Computed values

LaCoInO5 (Pmmm); r2SCAN+U; formation energy from the elements -1.92 eV atom⁻¹
tetragonal Bi1 O1 Y1 (I4/mmm); r2SCAN+rVV10; formation energy from the elements -2.44 eV atom⁻¹
Au2GaSi2 (P-3m1); DFT (r2SCAN); formation energy from the elements -0.06 eV atom⁻¹
BiP2O6F (P21/c); r2SCAN+rVV10; formation energy from the elements -2.28 eV atom⁻¹
monoclinic Cd2 Mg3 O5 (P2_1/m); DFT (r2SCAN); formation energy from the elements -2.21 eV atom⁻¹
TlCoO2 (Cmc21); DFT (r2SCAN); formation energy from the elements -0.99 eV atom⁻¹
tetragonal Bi1 V1 Zr2 (I4/mcm); DFT (r2SCAN); formation energy from the elements -0.28 eV atom⁻¹
monoclinic Se5 Sn2 Sr1 (C2/c); DFT (r2SCAN); formation energy from the elements -0.87 eV atom⁻¹
Ni5Pd2Cu (P4/mmm); DFT-PBEsol; formation energy from the elements 0.02 eV atom⁻¹
Zn4BeO5 (R-3m); DFT (r2SCAN); formation energy from the elements -1.65 eV atom⁻¹
monoclinic Cu3 Ru1 Si3 (C2/m); DFT (r2SCAN); formation energy from the elements -0.18 eV atom⁻¹
tetragonal Mn2 P2 Y1 (I4/mmm); r2SCAN+rVV10; formation energy from the elements -0.95 eV atom⁻¹
monoclinic Fe1 In2 Si1 (P2_1); DFT (r2SCAN); formation energy from the elements -0.06 eV atom⁻¹
tetragonal Ba1 Cu2 Te2 (I4/mmm); r2SCAN+rVV10; formation energy from the elements -0.81 eV atom⁻¹
Ba5GeN2 (P21/m); DFT (r2SCAN); formation energy from the elements -0.61 eV atom⁻¹
orthorhombic C1 Ru1 W2 (Amm2); DFT (r2SCAN); formation energy from the elements 0.02 eV atom⁻¹